Calculated properties

Compound, Case, Method, Remark, ¹⁷O quadrupole coupling C_Q (eQV_zz/h) [MHz]
a-InGaZnO4 (cooling rate 270 K/ps), "O atom (bonded to 1 In, 1 Ga and 1 Zn; 3.27 Å from the defect) at an O vacancy holding one H (charge +1; as H on metal; the missing O was bonded to 2 In and 1 Ga; nearest metals Ga at 1.9 Å, In at 2.3 Å, In at 2.6 Å, Zn at 2.8 Å and In at 3.1 Å)", HSE06 on r2SCAN geometries, such values missed their lab check; a learned potential made the glass, 6.66